O vacancy with added Cl near the amorphous Al2O3/amorphous InGaZnO4 interface, 1.2 Å from interface 1 on the amorphous Al2O3 side
functional: r2SCAN
remark: one site in one model; includes a wider rearrangement of the stack; a lower structure may be missing; not checked against measurements
binding energy of Cl relative to a free Cl atom (positive if bound), Fermi level at the VBM of amorphous InGaZnO4: 0.83 eV
dissociation energy for release of a free Cl atom, EF at midgap of a-InGaZnO4: 1.59 eV
binding energy of Cl relative to a free Cl atom (positive if bound), Fermi level at the CBM of amorphous InGaZnO4: 2.35 eV